DFT results

DFT-r2SCAN predicts that ZrZnIn (P63/mmc) has a Bader partial charge averaged over Zr sites of 1.18 e, a Bader partial charge averaged over Zn sites of -0.50 e and a Bader partial charge averaged over In sites of -0.68 e.
DFT-r2SCAN gives La₂YAg₂Al₇ (#166) an interband ε_2 at 3 eV of 17 and an interband ε_2 at 5 eV of 7.4.
DFT-r2SCAN gives Y₃Rh₂Sn (#123) a N(E_F) including spin-orbit coupling of 0.44 per eV per atom.
DFT-r2SCAN gives BaNd₂MnS₅ (#140) a net non-4f magnetic moment of 0.00 μB per formula unit.
DFT-r2SCAN predicts that NaTl(SeO₄)₂ (#12) has an energy spacing of the two uppermost valence bands of 0.17 eV.
DFT-r2SCAN gives La₅PdAg₄ (#123) a Bader partial charge averaged over La sites of 1.33 e, a Bader partial charge averaged over Pd sites of -1.51 e and a Bader partial charge averaged over Ag sites of -1.29 e.
r2SCAN+rVV10 gives Cs₂Rb₃TlBr₆ (#12) an E_above_hull of 30 meV atom⁻¹, a cohesive energy per atom of 3.08 eV atom⁻¹, a calculated density of 4.01 g/cm^3 and an energy of formation including the spin-orbit interaction of -1.791 eV atom⁻¹.
DFT-r2SCAN predicts that TaCoAu₂ (#99) has an elastic stiffness C11 of 197 GPa, an elastic stiffness C12 of 195 GPa, an elastic stiffness C13 of 170 GPa, an elastic stiffness C33 of 194 GPa, an elastic stiffness C44 of 89.4 GPa and an elastic stiffness C66 of 116 GPa.
DFT-r2SCAN gives Ag₅Cl₂F₅ (#2) a magnetic moment at the Cl site of -0.04 μ_B.
DFT-r2SCAN predicts that Na₂Cd(SO₄)₂·2H₂O (#14) has an energy spacing of the two uppermost valence bands of 0.00 eV.
DFT-r2SCAN gives HfPd₆Cu (#123) a nearest-neighbour Pd–Pd distance of 2.74 Å, a first-neighbor distance r(Pd–Cu) of 2.75 Å and a first-neighbor distance r(Hf–Pd) of 2.78 Å.
DFT-r2SCAN gives LiMgGa4 (P-6m2) a Ga 4s electron count per atom (filled states) of 1.1, a centroid of the occupied Ga 4s PDOS (E_F = 0) of -6.53 eV, a Ga 4p electron count per atom (filled states) of 2.5 and a centroid of the occupied Ga 4p PDOS (E_F = 0) of -3.03 eV.